When a single Ge atom adsorbed on Os(0001) is calculated with transition-state theory on r2SCAN+rVV10 (remark: this method missed its lab check on barriers), the rate per path of hopping in the easiest direction (25 °C) is 3.8e+07 s⁻¹, the rate per path of hopping in the easiest direction (100 °C) is 3.7e+08 s⁻¹, the rate per path of hopping in the easiest direction (250 °C) is 4.9e+09 s⁻¹ and the rate per path of hopping in the easiest direction (400 °C) is 2.1e+10 s⁻¹.